* NbMoCr2N2 [P4mm]: SevenNet-l3i5 (machine-learned potential) volume per atom 11.2 Å3/atom
* hexagonal Co3Ni [P63/mmc], -1.6% uniaxial strain along [1-100]: MACE-MPA-0 (machine-learned potential) volume per atom 10.8 Å3/atom
* orthorhombic HfZr7 [Immm]: r2SCAN volume per atom 23.1 Å3/atom
* rhombohedral B2Ga2N3P [R3m]: r²SCAN+rVV10 volume per atom 10.2 Å3/atom